DFT results

ZnCdSeTe [Pmm2, No. 25], +1% uniaxial strain along [010] by Stillinger-Weber (force field) → strain energy per atom 0.542 meV per atom, axial stress under uniaxial loading (tensile positive) 0.631 GPa
tetragonal SrZrO3 [I4/mcm], +2.4% biaxial strain in the (001) plane, other dimensions held by rigid-ion Morse (force field) → strain energy per atom 17.43 meV per atom, average in-plane normal stress (+ tensile, − compressive) 7.753 GPa
Pb2SSe [R-3m, No. 166], +4.5% shear strain between [1-100] and [0001] by RPBE → strain energy per atom 7.612 meV per atom, τ 1.839 GPa
beta-tridymite SiO2 [P63/mmc, No. 194], +1.5% shear strain between [0001] and [1-100] by Vashishta (force field) → strain energy per atom 0.252 meV per atom, τ 0.314 GPa
CuAu-ordered Ga2SbAs, +1.5% biaxial strain in the (100) plane by PBE (remark: doubtful: it includes the strain energy of another functional's geometry) → strain energy per atom -4.211 meV per atom
NbW3 [Cmmm, No. 65], +3% biaxial strain in the (001) plane by MACE-MPA-0 (machine-learned potential) → strain energy per atom 40.49 meV per atom, average in-plane normal stress (+ tensile, − compressive) 12.11 GPa
Ga2Al4AsPSb4 [P3m1, No. 156], -0.8% biaxial strain in the (0001) plane by PBEsol+D3(BJ) (remark: doubtful: it includes the strain energy of another functional's geometry) → strain energy per atom 0.456 meV per atom
NaSr2SiI [P4mm], +4.5% shear strain between [100] and [001] by PBEsol → strain energy per atom 0.503 meV per atom, τ 0.085 GPa
K2TaVO6 [Amm2, No. 38], -1.5% biaxial strain in the (001) plane by PBEsol → strain energy per atom 5.616 meV per atom, average in-plane normal stress (+ tensile, − compressive) -4.976 GPa
Cu2InGaSe4 [I-42m, No. 121], +0.75% uniaxial strain along [001] by PBE → strain energy per atom 0.163 meV per atom, axial stress under uniaxial loading (tensile positive) 0.323 GPa
CdInAlO4 [Imma], +3.38% shear strain between [001] and [100] by SevenNet-l3i5 (machine-learned potential) → strain energy per atom 3.423 meV per atom, τ 2.584 GPa
TiN, +3% uniaxial strain along [001], other dimensions held by PET-OMat-S (machine-learned potential) → strain energy per atom 12.61 meV per atom, axial stress under uniaxial loading (tensile positive) 13.17 GPa